First-principles data

formula & symmetry & system & functional & remark & result \\
\hline
Be2La2O5 & C2/c & P substituting for O (site 3 of 4), 1 in 20 & DFT-r2SCAN & - & total magnetic moment per cell 1 μ_B; highest spin magnetic moment among all atomic sites 0.347 μ_B \\
Zr3Mn3Ge2Si & - & thin film exposing the (10-10) face, about 11 Å thick (on the ordered crystal's own axes), with Ga for the outermost Ge & PBEsol+DMFT & - & largest paramagnetic-state d-shell local moment at long times 2.718 μ_B; largest equal-time local magnetic moment of any d shell 3.117 μ_B \\
Cd4ZnHgS6 & Cm, No. 8 & - & HSE12 & - & median energy of optical excitations 7.136 eV \\
(0 1 0)-oriented Ag3Al5 surface & Cm, No. 8 & 4.4 Å film & DFT-r2SCAN & - & E_surf 1.0 J m⁻² \\
Sc8CdAg3 & C2/m, No. 12 & - & MACE-MPA-0 (machine-learned potential) & - & incompressibility 54 GPa \\
(1 1 0)-oriented ZrRuRhGa surface & F-43m, No. 216 & 11.0 Å film & rev-vdW-DF2 & - & DOS within ~0.2 eV of E_F 0.500 states/eV per atom \\
MgAgGaSe3 & Cm, No. 8 & - & EV93 & doubtful & average electronic part of the relative permittivity 6.222; isotropically averaged refractive index n(λ → ∞) 2.494 \\
Ti4Ru2NiPtBi4 & I-4, No. 82 & - & MACE-MPA-0 (machine-learned potential) & - & Hill shear modulus 27.45 GPa; E_Hill 76.47 GPa; maximum phonon frequency at Γ (simulation cell) 216.3 1/cm; mixing energy relative to Ti2RuNiBi2 and Ti2RuPtBi2 in the I-42d structure -2.346 meV/atom; Poisson's ratio (Voigt–Reuss–Hill average) 0.393; speed of sound (longitudinal, polycrystalline) 3.927 km/s \\